DFT results

| crystal | symmetry | theory | result |
|---|---|---|---|
| P3BrCl14 | I4/m | r²SCAN+rVV10 | hole mass (in the ab plane) 14 m_e; hole mass (along c) 12 m_e |
| sodium strontium vanadium oxide Na2SrV4O12 | P4/nbm | r²SCAN | gap slope with pressure -11.4 meV/GPa; calculated gap slope with log volume 0.50 eV; calculated least direct gap slope with log volume 0.55 eV; hydrostatic bulk modulus 44.1 GPa |
| PbRbPS4 | P212121 | r²SCAN+rVV10 shifted to the HSE06 gap | onset of direct absorption at 1 per μm 3.37 eV; calculated onset above band gap 0.16 eV; onset of direct absorption at 10 per μm 3.83 eV; direct absorption at 589 nm 0.00 per μm; efficiency of an ideal solar cell 0.5 μm thick by direct absorption 1.7 % |
| strontium cobalt niobium oxide Sr3CoNbO7 | Aea2 | r²SCAN+U shifted to the HSE06 gap | refractive index at long wavelengths 2.13; electronic permittivity 4.55; refractive index at 589 nm 2.24; birefringence at long wavelengths 0.049; birefringence at 589 nm 0.098; onset of direct absorption at 1 per μm 2.67 eV |